Computed values

Compound & Space group & Theory & Remark & Energy of mixing from LiInSe2 and LiSbSe2 in the I41/amd structure [meV/atom] \\
\hline
InLi$_{2}$SbSe$_{4}$ & I$\bar{4}$m2, #119 & MACE-MPA-0 (machine-learned potential) & doubtful: the cell and its end members may not have kept one structure & -2.237 \\